Calculated properties

Task: estimate the r²SCAN+rVV10 result for one Sn atom on free-standing monolayer h-BN with a four-atom hole (one N and its three neighbours) whose 6 rim atoms are replaced by O (where it lands).
Answer: electrons lost by Sn according to Bader charge analysis 0.05 e, Hirshfeld spin moment of Sn 1.73 Bohr magnetons, N↑ − N↓ 2 Bohr magnetons and shortest Sn-O distance 2.62 Å